{"formula": "Sn0.758Ti0.242Se2", "sg": "P-3m1", "case": "random alloy", "xc": "r2SCAN+rVV10", "enthalpy of formation [eV atom⁻¹]": -0.62}
{"formula": "F4LiO2Re", "sg": "P-42_1m, tetragonal", "xc": "HSE06 hybrid DFT", "theoretical E_g (monolayer) [eV]": 5.03}
{"formula": "ordered Ga0.5Al0.5Sb", "sg": "R3m, rhombohedral", "case": "neutral gallium vacancy defect, Ga-rich", "xc": "r2SCAN+rVV10", "energy of formation with atoms fixed at their unrelaxed positions [eV]": 3.02}
{"formula": "chalcopyrite-type P2SiZn", "xc": "r2SCAN meta-GGA", "enthalpy of formation [eV atom⁻¹]": -0.40, "experimental value": "formation enthalpy -123.9 kJ/mol, or -0.321 eV/atom"}
{"formula": "AuBe5-type Ni5Zr", "case": "(111) facet, top layer Ni, then Ni and Zr", "xc": "r2SCAN meta-GGA", "work function φ [eV]": 4.68}
{"formula": "NbIrS4", "sg": "Pmn21", "xc": "r2SCAN+rVV10", "exfoliation energy per unit area [meV/Å²]": 21.8, "exfoliation energy E_exf [meV per atom]": 71, "single-layer ionisation potential [eV]": 6.13, "electron affinity E_EA of the free-standing monolayer [eV]": 5.57}
{"formula": "GeNb2O6", "sg": "Cc, monoclinic", "xc": "r2SCAN meta-GGA", "formation energy relative to the convex hull [meV per atom]": 17, "E_coh per atom [eV atom⁻¹]": 6.29, "density [g cm⁻³]": 5.14}
{"formula": "O5Ta2", "sg": "Pbam, orthorhombic", "case": "(021) facet, top layer O, then TaO", "xc": "r2SCAN meta-GGA", "filled surface-state position with respect to the VB maximum [eV]": 0.34, "isotropic surface stress f (tensile positive) [N/m]": 0.5}